Calculated properties

Calculations on BiInTeSe (space group R-3m) ((2+2) SL) with PBEsol yield a calculated band gap of 0.00 eV.
Calculations on Zr2Ti2IrCu (space group P4/mmm) (1 + 1 superlattice) with r²SCAN yield a volume of 17.3 Å³ per atom.
Calculations on HfZrFe7 (space group Cm) (1 + 1 superlattice) with PBEsol yield a density of 9.335 g/cm³, a mean distance to the nearest neighbour of 2.493 Å, a lattice constant a of 4.758 Å, a lattice constant b of 8.245 Å, a lattice constant c of 6.198 Å and a β of the conventional cell of 104.8 °.
With HSE06, we obtain for GaFeMn2 (space group P4/mmm) (remark: doubtful: it includes the strain energy of another functional's geometry) a formation energy of 0.28 eV per atom.